Within DFT-r2SCAN, the (100) surface of CuPdSbS3 (P212121) is found to have a surface energy σ of 0.4 J/m2.
the (11$\bar{2}$) CdCu$_2$SiSe$_3$S surface (Cm) was studied in DFT-r2SCAN, where its surface energy σ equals 0.5 J/m2.
Within DFT-r2SCAN, the (10$\bar{2}$) Na$_6$Ge$_2$S$_7$ surface (C2/c) (remark: perhaps lowered by a distortion) is found to have a surface energy σ of 0.3 J/m2.
the (332) Ca$_3$N$_2$ surface (Ia$\bar{3}$) was studied in DFT-r2SCAN (remark: may be polar), where its surface energy σ equals 0.9 J/m2.
The (101) surface of Sr2CuMnO3S (P4/nmm) was studied in DFT-r2SCAN, where its surface energy σ equals 0.9 J/m2.
Within DFT-r2SCAN, the (100) Al$_6$Sr$_5$ surface (C2/m) is found to have a surface energy σ of 0.4 J/m2.
Within r2SCAN+rVV10, the (10$\bar{2}$) BiSb$_3$S$_6$ surface (P2$_1$/m) is found to have a surface energy σ of 0.3 J/m2.
Within DFT-r2SCAN, the (010) CdAg$_2$SiSeS$_3$ surface (Cm) is found to have a surface energy σ of 0.5 J/m2.
Within r2SCAN+rVV10, the (110) ZnMg$_3$Te$_4$ surface (P$\bar{4}$3m) is found to have a surface energy σ of 0.5 J/m2.
the (001) Hf$_4$O surface (Cmce) was studied in DFT-r2SCAN, where its surface energy σ equals 2.0 J/m2.
Within r2SCAN+rVV10, the (100) Al$_5$AgS$_8$ surface (F$\bar{4}$3m) (remark: may be polar) is found to have a surface energy σ of 0.7 J/m2.
the (113) AgLaSb$_2$ surface (P4/nmm) was studied in DFT-r2SCAN, where its surface energy σ equals 0.8 J/m2.
the (021) Bi$_2$Ca surface (Cmcm) was studied in r2SCAN+rVV10, where its surface energy σ equals 0.6 J/m2.
the (100) AuPd$_8$Te$_2$ surface (C2/m) was studied in DFT-r2SCAN, where its surface energy σ equals 0.7 J/m2.
the (001) PbTe$_3$ surface (P2$_1$/m) was studied in r2SCAN+rVV10, where its surface energy σ equals 0.2 J/m2.
the (111) L12 Ni$_3$Fe surface (Pm$\bar{3}$m) was studied in DFT-r2SCAN, where its surface energy σ equals 2.3 J/m2.
Within DFT-r2SCAN, the (210) ZnY$_2$BaO$_5$ surface (Pnma) is found to have a surface energy σ of 1.2 J/m2.
The (001) surface of SrPd3P2 (C2/m) was studied in DFT-r2SCAN, where its surface energy σ equals 1.0 J/m2.
Within DFT-r2SCAN, the (213) UCuBa$_2$O$_6$ surface (I4/m) is found to have a surface energy σ of 0.9 J/m2.
Within DFT-r2SCAN, the (110) antiperovskite BiCa$_3$N surface (Pm$\bar{3}$m) is found to have a surface energy σ of 1.0 J/m2.
the (010) InNa$_3$S$_3$ surface (C2/c) was studied in DFT-r2SCAN, where its surface energy σ equals 0.3 J/m2.
Within r2SCAN+rVV10, the (210) Zn$_2$Si$_2$As$_3$P surface (C2) is found to have a surface energy σ of 1.0 J/m2.
the (101) CuLi$_3$S$_2$ surface (Ibam) was studied in r2SCAN+rVV10, where its surface energy σ equals 0.7 J/m2.
the (230) Al$_2$MgSiN$_4$ surface (Pmn2$_1$) was studied in r2SCAN+rVV10, where its surface energy σ equals 2.4 J/m2.